r2SCAN+rVV10 gives monoclinic MnS₆F₂ (C2/m) (spins antiparallel between neighbouring (001) planes) a maximum spin magnetic moment on a single atom of 4.542 Bohr magnetons and an E − E_FM (FM-initialized reference) of -9.16 meV per Mn atom.
r²SCAN gives tetragonal Cs₃MnO₄ (I4̄2m) a maximum spin magnetic moment on a single atom of 1.698 Bohr magnetons.